At the r2SCAN+rVV10 level, the (010) surface of orthorhombic Co₂CuSrF₈ in Cmmm, no. 65 (10.8 Å film) shows a VBM depth below vacuum of 5.59 eV.
At the HSE06 level, a neutral Sn vacancy (VSn) in a sheet of SnPdSe₄ (36-atom cell) shows a VBM depth below vacuum of 5.69 eV.
According to r2SCAN, the (101̄0) surface of hexagonal NiScLaP₂ in P6₃mc, no. 186 (3.5 Å film) has a VBM depth below vacuum of 2.71 eV.
According to r2SCAN, the (001) surface of ScGa2AlO6 in C2/c (5.2 Å film) has a VBM depth below vacuum of 7.30 eV.
At the HSE06 level, the (010) surface of monoclinic Cd₃MgS₂Te₂ in Cm, no. 8 (8.7 Å film) shows a VBM depth below vacuum of 6.21 eV.
At the MS-B86bl level, the (100) surface of MgCd2Hg2Te5 in Imm2 (9.2 Å film) shows a VBM depth below vacuum of 5.15 eV.
At the r2SCAN level, a neutral Te vacancy (next to 3 Pb) in a sheet of PbZnTe2 (36-atom cell) (remark: doubtful) shows a VBM depth below vacuum of 5.18 eV.
According to HSE06+D3, a sheet of monoclinic Pt₂ZrS₂Se₄ in Cm, no. 8 (1 layer) (remark: doubtful) has a VBM depth below vacuum of 6.09 eV.
According to r2SCAN+SOC, a sheet of Ga2TeS has a VBM depth below vacuum of 5.63 eV.
According to LDA, the (101̄0) surface of trigonal InGeO₃ in P3̄1m, no. 162 (18.5 Å film) has a VBM depth below vacuum of 5.83 eV.
At the r2SCAN+D3(BJ)-ATM level, the (010) surface of K2AuAgO4 in Amm2 (6.4 Å film) shows a VBM depth below vacuum of 4.07 eV.
According to BEEF-vdW, a sheet of rhombohedral ZnPS₃ in R3̄, no. 148 (2 layers) has a VBM depth below vacuum of 6.49 eV.
According to r2SCAN, a (11-20) film of CuScO₂ (about 10 Å thick, with Al for the outermost Sc) has a VBM depth below vacuum of 5.25 eV.
At the TASK level, a (100) film of AlGaBaTe₄ (about 8 Å thick (on the ordered crystal's own axes), with Se for the outermost Te) shows a VBM depth below vacuum of 5.76 eV.
According to HSE06, the (110) surface of Sr2MgBi2 in Cmc21 (9.4 Å film) has a VBM depth below vacuum of 3.33 eV.
According to HSE06, the (001) surface of tetragonal ordered NaBr₀.₂I₀.₈ in I4/mmm, no. 139 (15.8 Å film) has a VBM depth below vacuum of 6.68 eV.
At the SCAN level, the (010) surface of monoclinic Hg₅BeTe₆ in Cm, no. 8 (6.7 Å film) shows a VBM depth below vacuum of 5.16 eV.
According to mTASK, the (101̄1) surface of trigonal Ba₂SH₂ in P3̄m1, no. 164 (10.2 Å film) has a VBM depth below vacuum of 3.08 eV.
At the r2SCAN+rVV10 level, the (100) surface of orthorhombic CdMgSSe in Pmn2₁, no. 31 (4.2 Å film) shows a VBM depth below vacuum of 6.49 eV.
At the rVV10 level, a sheet of monoclinic RhPoAt in C2/m, no. 12 (3 layers) shows a VBM depth below vacuum of 4.48 eV.
According to HSE06, the (112̄0) surface of rhombohedral Cd₃Mg₂STe₄ in R3m, no. 160 (6.7 Å film) has a VBM depth below vacuum of 5.94 eV.
At the HSE06 level, the (112̄0) surface of rhombohedral HgCaBr₂ in R3̄m, no. 166 (6.2 Å film) shows a VBM depth below vacuum of 6.07 eV.
At the HSE06 level, the (11-20) surface of GaAl3N3As in P3m1 (4.9 Å film) shows a VBM depth below vacuum of 5.23 eV.
According to HSE06, the (112̄0) surface of hexagonal CdBaOS in P6₃mc, no. 186 (10.4 Å film) has a VBM depth below vacuum of 5.24 eV.
According to PBEsol, the (112̄0) surface of rhombohedral AlAgSe₂ in R3̄m, no. 166 (5.6 Å film) has a VBM depth below vacuum of 5.55 eV.
At the LDA level, a (10-10) film of Rb2NaRhBr6 (about 13 Å thick (on the ordered crystal's own axes), with K for the outermost Rb) shows a VBM depth below vacuum of 5.59 eV.
At the LDA level, a (010) film of ordered Mg₀.₅Hg₀.₅S (about 9 Å thick (on the ordered crystal's own axes), with Pb for the outermost Hg) shows a VBM depth below vacuum of 6.42 eV.
At the r2SCAN+rVV10 level, the (100) surface of tetragonal VLaO₄ in P4/nbm, no. 125 (5.7 Å film) shows a VBM depth below vacuum of 7.30 eV.
At the r2SCAN level, the (112̄0) surface of rhombohedral Hg₂CdMgTe₄ in R3m, no. 160 (9.2 Å film) shows a VBM depth below vacuum of 5.43 eV.
At the rMS-RPBEl level, the (100) surface of orthorhombic PdCs₂Te₂ in Immm, no. 71 (8.1 Å film) shows a VBM depth below vacuum of 2.42 eV.
According to HSE03, the (100) surface of orthorhombic Cd₂OSe in Pnma, no. 62 (9.0 Å film) has a VBM depth below vacuum of 5.05 eV.
At the HISS level, the (112̄0) surface of trigonal Y₂SSeH₂ in P3̄m1, no. 164 (3.8 Å film) shows a VBM depth below vacuum of 6.69 eV.